| compound | symmetry | functional | ideal polarisation reversal field [MV/cm] |
|---|---|---|---|
| monoclinic KNaNb2O6 | Pm | a switching path (energies and Berry phases in r2SCAN) | 6.7 |
| trigonal MgSe5Zn4 | P3m1 | a switching path (energies and Berry phases in r2SCAN+rVV10) | 63.6 |
| orthorhombic BeCdS2 | Pna2_1 | a switching path (energies and Berry phases in r2SCAN) | 37.5 |
| tetragonal Cd4MgSe5 | I-4 | a symmetry test for polarity (on r2SCAN+rVV10's structure) | 0 |
| orthorhombic BeCdSe2 | Pna2_1 | a switching path (energies and Berry phases in r2SCAN) | 37.0 |
| rhombohedral BiO3Tl | R3c | a switching path (energies and Berry phases in r2SCAN) | 41.9 |
| orthorhombic AgHg2InS4 | Pmn2_1 | a switching path (energies and Berry phases in r2SCAN) | 21.0 |
| monoclinic LiMgO6WY | P2_1 | a switching path (energies and Berry phases in r2SCAN) | 26.0 |
| AgCd2BS4 | Pmn21 | a switching path (energies and Berry phases in r2SCAN) | 37.4 |
| Zn3Mn9O16 | P-4m2 | a symmetry test for polarity (on r2SCAN+rVV10's structure) | 0 |